DFT results

| compound | case | functional | remark | (+1/0) charge transition level above the a-ZrO2 VBM [eV] |
|---|---|---|---|---|
| an O vacancy near the interface of amorphous ZrO2 on amorphous Al2O3 | 0.1 Å into the amorphous Al2O3 from interface 1 | TASK | one site in one model; a metastable level in HSE06; the same calculation in HSE06 missed its lab check | 2.92 |